DFT results

| formula | space group | theory | result |
|---|---|---|---|
| TaNbMn2 | P4/mmm | PBEsol + spin-orbit coupling | resistivity temperature coefficient α at 300 K 0.39 % per K; specific electrical resistance at 77 K 0.58 micro-ohm cm; 8 nm wire resistivity at 300 K along the best of three axes 24 micro-ohm cm; 300 K current-weighted mean free path of conduction electrons 31 nm; Drude relaxation time at 300 K 41 fs; electronic thermal conductivity LσT at 300 K (Wiedemann–Franz) 130 W/(m·K) |
| NdNiGa | Pnma | DFT (r2SCAN) | resistivity temperature coefficient α at 300 K 0.35 % per K; specific electrical resistance at 77 K 16 micro-ohm cm; 8 nm wire resistivity at 300 K along the best of three axes 100 micro-ohm cm; 300 K current-weighted mean free path of conduction electrons 2.8 nm; Drude relaxation time at 300 K 7.8 fs; electronic thermal conductivity LσT at 300 K (Wiedemann–Franz) 8.8 W/(m·K) |
| LaMg₂ | P6₃/mmc | DFT (r2SCAN) | resistivity temperature coefficient α at 300 K 0.34 % per K; specific electrical resistance at 77 K 33 micro-ohm cm; 8 nm wire resistivity at 300 K along the best of three axes 170 micro-ohm cm; 300 K current-weighted mean free path of conduction electrons 2.1 nm; Drude relaxation time at 300 K 5.3 fs; electronic thermal conductivity LσT at 300 K (Wiedemann–Franz) 4.8 W/(m·K) |
| Ru4RhAl5 | P4/mmm | DFT (r2SCAN) | resistivity temperature coefficient α at 300 K 0.38 % per K; specific electrical resistance at 77 K 1.2 micro-ohm cm; 8 nm wire resistivity at 300 K along the best of three axes 13 micro-ohm cm; 300 K current-weighted mean free path of conduction electrons 9.6 nm; Drude relaxation time at 300 K 12 fs; electronic thermal conductivity LσT at 300 K (Wiedemann–Franz) 81 W/(m·K) |
| Rh₂Ga₉ | Pc | DFT-PBEsol | resistivity temperature coefficient α at 300 K 0.35 % per K; specific electrical resistance at 77 K 13 micro-ohm cm; 8 nm wire resistivity at 300 K along the best of three axes 77 micro-ohm cm; 300 K current-weighted mean free path of conduction electrons 4.3 nm; Drude relaxation time at 300 K 7.4 fs; electronic thermal conductivity LσT at 300 K (Wiedemann–Franz) 11 W/(m·K) |
| LaPtAuGa2 | P4/nmm | PBEsol + spin-orbit coupling | resistivity temperature coefficient α at 300 K 0.34 % per K; specific electrical resistance at 77 K 11 micro-ohm cm; 8 nm wire resistivity at 300 K along the best of three axes 48 micro-ohm cm; 300 K current-weighted mean free path of conduction electrons 2.9 nm; Drude relaxation time at 300 K 5.4 fs; electronic thermal conductivity LσT at 300 K (Wiedemann–Franz) 14 W/(m·K) |
| Sc3As2Te | I4/mmm | PBEsol + spin-orbit coupling | resistivity temperature coefficient α at 300 K 0.37 % per K; specific electrical resistance at 77 K 2.8 micro-ohm cm; 8 nm wire resistivity at 300 K along the best of three axes 38 micro-ohm cm; 300 K current-weighted mean free path of conduction electrons 9.8 nm; Drude relaxation time at 300 K 15 fs; electronic thermal conductivity LσT at 300 K (Wiedemann–Franz) 35 W/(m·K) |
| Y₃SiTe₂ | Immm | PBEsol + spin-orbit coupling | resistivity temperature coefficient α at 300 K 0.36 % per K; specific electrical resistance at 77 K 3.9 micro-ohm cm; 8 nm wire resistivity at 300 K along the best of three axes 34 micro-ohm cm; 300 K current-weighted mean free path of conduction electrons 10 nm; Drude relaxation time at 300 K 15 fs; electronic thermal conductivity LσT at 300 K (Wiedemann–Franz) 31 W/(m·K) |
| Zr₁₀Ge₇ | P3̄1m | DFT (r2SCAN) | resistivity temperature coefficient α at 300 K 0.36 % per K; specific electrical resistance at 77 K 9.7 micro-ohm cm; 8 nm wire resistivity at 300 K along the best of three axes 41 micro-ohm cm; 300 K current-weighted mean free path of conduction electrons 4.5 nm; Drude relaxation time at 300 K 12 fs; electronic thermal conductivity LσT at 300 K (Wiedemann–Franz) 11 W/(m·K) |
| L12 HfAl3 | Pm-3m | DFT (r2SCAN) | resistivity temperature coefficient α at 300 K 0.39 % per K; specific electrical resistance at 77 K 0.99 micro-ohm cm; 8 nm wire resistivity at 300 K along the best of three axes 19 micro-ohm cm; 300 K current-weighted mean free path of conduction electrons 11 nm; Drude relaxation time at 300 K 11 fs; electronic thermal conductivity LσT at 300 K (Wiedemann–Franz) 89 W/(m·K) |
| Zr₃O | R32 | DFT (r2SCAN) | resistivity temperature coefficient α at 300 K 0.37 % per K; specific electrical resistance at 77 K 15 micro-ohm cm; 300 K current-weighted mean free path of conduction electrons 4.6 nm; Drude relaxation time at 300 K 17 fs; electronic thermal conductivity LσT at 300 K (Wiedemann–Franz) 7.2 W/(m·K); Drude plasma energy 1.7 eV |
| Pt₃Sn₄ | R3̄m | PBEsol + spin-orbit coupling | resistivity temperature coefficient α at 300 K 0.34 % per K; specific electrical resistance at 77 K 3.4 micro-ohm cm; 8 nm wire resistivity at 300 K along the best of three axes 26 micro-ohm cm; 300 K current-weighted mean free path of conduction electrons 9.2 nm; Drude relaxation time at 300 K 9.5 fs; electronic thermal conductivity LσT at 300 K (Wiedemann–Franz) 46 W/(m·K) |